{"compound": "ZrGeO4 (zirconium germanate)", "space_group": "No. 88", "method": "DFT-r2SCAN", "highest principal lattice thermal conductivity (LTC) at 300 K from an r2SCAN phonon BTE calculation [W/(m·K)]": 15.13}
{"compound": "Bi2OSe2", "space_group": "P4/nmm", "method": "rev-vdW-DF2", "formation energy [eV/atom]": -0.7}
{"compound": "RhCuB", "space_group": "No. 43", "method": "DFT-r2SCAN", "formation energy [eV/atom]": -0.2}
{"compound": "Ti5Sn3O", "space_group": "No. 193", "system": "(11-22) surface", "method": "DFT-r2SCAN", "workfunction [eV]": 4.0}
{"compound": "Tl2SeBr4Cl2", "space_group": "No. 139", "system": "(101) surface", "method": "DFT-r2SCAN", "VBM depth below vacuum [eV]": 6.9}
{"compound": "BeCdPb2As4", "space_group": "No. 121", "method": "r2SCAN+rVV10", "G-modulus [GPa]": 28, "E [GPa]": 72}
{"compound": "K4ZnF6", "space_group": "No. 167", "method": "AMSET without the carriers' screening of phonons (r2SCAN's bands fitted to HSE06's, with spin-orbit coupling)", "electron mobility at 600 K (AMSET) [cm² V⁻¹ s⁻¹]": 4, "maximum n-type power factor at 600 K (AMSET) [μW/(cm K²)]": 0.9, "AMSET-predicted Seebeck coefficient α at 600 K for 10¹⁹ cm⁻³ electron doping [μV/K]": -298, "peak n-type ZT at 600 K with an assumed lattice thermal conductivity": 0.05, "electron drift mobility along the second-best axis at T = 600 K from AMSET [cm² V⁻¹ s⁻¹]": 4, "electron POP scattering rate at 600 K (undoped crystal) [per ps]": 831.0}
{"compound": "YPtBi (yttrium platinum bismuthide)", "space_group": "No. 216", "method": "Meep, on r2SCAN", "wire-grid extinction ratio (ER) at λ = 365 nm [dB]": 21.3, "wire grid polarizer transmission (365 nm) [%]": 66}
{"compound": "IrF4 (iridium tetrafluoride)", "space_group": "No. 43", "method": "DFT-r2SCAN", "net magnetic moment μ [Bohr magnetons per atom]": 0.2}
{"compound": "In2AlN3", "space_group": "No. 36", "method": "r2SCAN, quasi-harmonic to first order", "direction-averaged linear expansion coefficient α_L(300 K) computed with the r2SCAN functional [ppm/K]": 3.8, "mean α_L (r²SCAN, 300–1000 K) [ppm/K]": 5.2, "r2SCAN-calculated mean Grüneisen constant at 300 K": 0.81, "r2SCAN thermal pressure coefficient at 300 K [MPa/K]": 1.79}
{"compound": "HfTe4", "space_group": "No. 124", "method": "r2SCAN+rVV10", "Λ at κ_cum/κ_L = 0.5 (r2SCAN phonon BTE, 300 K) [nm]": 47.0, "proportion of heat-carrying phonon scattering due to four-phonon interactions in an r2SCAN BTE calculation at 300 K [%]": 3.0}
{"compound": "CaAgGa", "space_group": "Pnma", "method": "phonons alone in r2SCAN, at 300 K", "electronic mean free path ℓ at T = 300 K from r²SCAN, with any spin–orbit coupling correction included [nm]": 7.3, "phonon contribution to the electrical resistivity at 300 K [micro-ohm cm]": 27.82}
{"compound": "VFeAs2", "space_group": "No. 26", "method": "DFT-r2SCAN", "bulk modulus B [GPa]": 86}
{"compound": "Ag2Al2Te3Se", "space_group": "C2", "method": "strained cells' stresses (r2SCAN+rVV10)", "AMSET input longitudinal modulus [GPa]": 75}
{"compound": "BaCu2GeS4", "space_group": "No. 152", "method": "r2SCAN+rVV10", "r2SCAN-BTE κ_l ∥ a at 300 K [W/(m·K)]": 2.18, "component of the lattice thermal conductivity tensor along b at 300 K (DFT-r2SCAN, BTE) [W/(m·K)]": 2.18, "lattice thermal conductivity along [001] at 300 K obtained by solving the BTE with r2SCAN force constants [W/(m·K)]": 2.13, "Λ at κ_cum/κ_L = 0.5 (r2SCAN phonon BTE, 300 K) [nm]": 68.3, "isotropic average of the lattice thermal conductivity tensor at 300 K without isotopic disorder (phonon Boltzmann equation, r2SCAN meta-GGA) [W/(m·K)]": 2.17, "proportion of heat-carrying phonon scattering due to four-phonon interactions in an r2SCAN BTE calculation at 300 K [%]": 7.0}
{"compound": "ThRe2Al10", "space_group": "No. 63", "method": "DFT-r2SCAN", "G-modulus [GPa]": 79, "E [GPa]": 196}